DFT results

When Al$_{4}$YCa (space group F-43m, cubic) is calculated with r²SCAN, for the best-conducting or the mean polarisation (remark: above a zero of ε1 at 1.50 eV that is too damped to count), the lowest plasmon energy for the most conductive or the average polarisation is 13.88 eV. When Mg3NiPt2Sn3 (space group Imm2) is calculated with r²SCAN, for the best-conducting or the mean polarisation (remark: above a zero of ε1 at 2.95 eV that is too damped to count), the lowest plasmon energy for the most conductive or the average polarisation is 15.13 eV. When In$_{2}$MgCa (space group Fm-3m, cubic) (wavelength: 555, thickness: 10) is calculated with PBEsol, for the best-conducting or the mean polarisation, the lowest plasmon energy for the most conductive or the average polarisation is 11.38 eV. We ran PBEsol, for the best-conducting or the mean polarisation on ThYSe$_{2}$ (space group R-3m, rhombohedral) (wavelength: 633, thickness: 10) and found that its lowest plasmon energy for the most conductive or the average polarisation is 15.02 eV. We ran r²SCAN, for the best-conducting or the mean polarisation on Pd$_{2}$BaP$_{2}$ (space group P4/mmm, tetragonal) (remark: above a zero of ε1 at 1.94 eV that is too damped to count) and found that its lowest plasmon energy for the most conductive or the average polarisation is 12.58 eV. We ran PBEsol, for the best-conducting or the mean polarisation on CsCl-type PdLu (wavelength: 633, thickness: 10) and found that its lowest plasmon energy for the most conductive or the average polarisation is 10.88 eV. We ran PBEsol, for the best-conducting or the mean polarisation on ThSr$_{2}$S$_{3}$ (space group C2/m, monoclinic) (wavelength: 633, thickness: 200) (remark: above a zero of ε1 at 1.88 eV that is too damped to count) and found that its lowest plasmon energy for the most conductive or the average polarisation is 12.10 eV. When Ga$_{3}$In$_{4}$Se$_{3}$ (space group P-3, trigonal) (wavelength: 633, thickness: 10) is calculated with r²SCAN+rVV10, for the best-conducting or the mean polarisation (remark: above a zero of ε1 at 3.15 eV that is too damped to count), the lowest plasmon energy for the most conductive or the average polarisation is 13.98 eV. We ran r²SCAN+rVV10, for the best-conducting or the mean polarisation on Y$_{2}$SeI$_{2}$ (space group P-3m1, trigonal) (wavelength: 440, thickness: 10) and found that its lowest plasmon energy for the most conductive or the average polarisation is 16.40 eV. We ran r²SCAN, for the best-conducting or the mean polarisation on In$_{4}$PdSr (space group Cmcm, orthorhombic) and found that its lowest plasmon energy for the most conductive or the average polarisation is 11.37 eV. When Pd$_{2}$MgLu (space group P4/mmm, tetragonal) (wavelength: 633, thickness: 10) is calculated with PBEsol, for the best-conducting or the mean polarisation, the lowest plasmon energy for the most conductive or the average polarisation is 11.26 eV. We ran r²SCAN, for the best-conducting or the mean polarisation on Mg$_{7}$CaB$_{2}$ (space group P3m1, trigonal) and found that its lowest plasmon energy for the most conductive or the average polarisation is 7.45 eV. When Zn$_{3}$Li$_{4}$Ge (space group P-4m2, tetragonal) (wavelength: 633, thickness: 10) is calculated with PBEsol, for the best-conducting or the mean polarisation (remark: above a zero of ε1 at 1.99 eV that is too damped to count), the lowest plasmon energy for the most conductive or the average polarisation is 12.36 eV. We ran PBEsol, for the best-conducting or the mean polarisation on Na4PtAu (space group I422) (wavelength: 633, thickness: 10) and found that its lowest plasmon energy for the most conductive or the average polarisation is 7.30 eV. When MgCu4In (space group F-43m) is calculated with r²SCAN, for the best-conducting or the mean polarisation (remark: above a zero of ε1 at 1.69 eV that is too damped to count), the lowest plasmon energy for the most conductive or the average polarisation is 12.28 eV. When KTl2 (space group P63/mmc) is calculated with r²SCAN, for the best-conducting or the mean polarisation, the lowest plasmon energy for the most conductive or the average polarisation is 9.15 eV.